Relaxed structures from a DFT study of the aqueous cleavage of the Ge-Ge bond of GeH(GeH3)(OH)-GeH3 (a cluster model of germanium) by HF2⁻ with NH4⁺; 3 further explicit waters, its parts already together

They can include metastable forms and fragments. Learned potentials proposed many of the starting structures.

The reactants' complex (2 F, 3 Ge, 19 H, 1 N and 4 O atoms, singlet), relaxed in B3LYP-D4 in a continuum of water:
29
pbc="F F F"
O 0.173 -1.177 -1.447
Ge 1.755 -1.613 -0.607
Ge 1.259 -2.148 1.726
Ge 3.335 0.222 -0.941
F -3.725 2.055 -0.188
F -2.409 2.539 -1.991
N -2.152 0.452 1.406
O 0.376 1.715 1.099
O -1.99 -1.976 -0.047
O -0.007 1.564 -1.608
H 0.079 -0.197 -1.531
H 2.198 -2.885 -1.366
H 0.733 -0.911 2.479
H 0.197 -3.264 1.817
H 2.544 -2.637 2.426
H 3.061 0.919 -2.289
H 3.217 1.261 0.189
H 4.774 -0.332 -0.949
H -0.899 1.956 -1.804
H -3.084 2.299 -1.081
H -2.111 -0.485 0.943
H -2.471 0.347 2.374
H -2.811 1.063 0.878
H 1.087 1.093 1.317
H -1.203 0.888 1.391
H -1.684 -2.705 0.513
H -1.194 -1.725 -0.59
H 0.335 1.711 0.112
H 0.615 1.969 -2.231

The products' complex (2 F, 3 Ge, 19 H, 1 N and 4 O atoms, singlet), relaxed in B3LYP-D4 in a continuum of water:
29
pbc="F F F"
O -1.696 -0.727 0.305
Ge -1.13 -0.543 2.041
Ge 0.725 0.949 2.565
Ge 0.103 -2.321 -2.91
F 0.059 -2.094 1.725
F -2.396 0.944 2.178
N 1.702 0.855 -1.206
O -1.905 3.189 0.828
O 2.126 -1.569 0.151
O -1.011 1.459 -1.183
H -1.252 -1.494 -0.093
H -1.947 -1.368 3.047
H 0.914 1.976 1.435
H 2.037 0.169 2.762
H 0.394 1.711 3.864
H 1.612 -2.603 -2.8
H -0.604 -2.854 -1.651
H -0.464 -3.034 -4.151
H -0.131 -0.807 -3.033
H 1.833 -0.054 -0.695
H 2.265 1.582 -0.755
H 0.686 1.136 -1.193
H 2.014 0.745 -2.176
H -2.138 2.395 1.369
H -2.752 3.615 0.627
H 1.36 -1.806 0.731
H 2.177 -2.28 -0.505
H -1.304 0.646 -0.701
H -1.279 2.185 -0.575

An intermediate (2 F, 3 Ge, 19 H, 1 N and 4 O atoms, singlet), relaxed in B3LYP-D4 in a continuum of water:
29
pbc="F F F"
O 0.434 1.348 1.35
Ge 1.499 0.471 -0.521
Ge 2.679 2.595 -0.648
Ge -0.669 0.242 -1.619
F -0.666 -0.776 2.293
F 2.483 -0.459 -1.919
N -0.379 -2.846 0.706
O 1.434 -2.914 -1.528
O -1.957 2.682 0.937
O -2.991 0.326 1.904
H 0.027 0.534 1.772
H 1.934 -0.554 0.536
H 3.478 2.693 -1.963
H 1.656 3.747 -0.599
H 3.65 2.75 0.539
H -1.267 1.639 -1.885
H -1.668 -0.558 -0.764
H -0.489 -0.474 -2.974
H -0.339 1.931 1.152
H -0.444 -1.976 1.32
H -0.105 -3.65 1.28
H 0.306 -2.742 -0.075
H -1.302 -3.037 0.303
H 0.917 -3.158 -2.311
H 1.862 -2.059 -1.765
H -2.423 1.861 1.238
H -2.098 2.709 -0.022
H -3.436 -0.178 1.206
H -2.126 -0.149 2.056
